Computed values

isolated Pb adatom on Cu(111) by r2SCAN+rVV10 => closest Cu separation at the diffusion saddle point (lowest-barrier hop) 2.61 angstrom, height above the topmost atom of the clean surface at the saddle point of the lowest-barrier hop 2.19 angstrom, q_Bader at the saddle point of the easiest hop 0.40 e, absolute value of the Hirshfeld-projected spin moment on the adatom, easiest-hop TS 0.00 Bohr magnetons